{"formula": "tetragonal MoPtRh(110) slab", "sg": "I4mm", "case": "9.7 Å thin film", "xc": "HSE06", "remark": "doubtful: it includes the strain energy of another functional's geometry", "γ_surf [J m⁻²]": 2.82}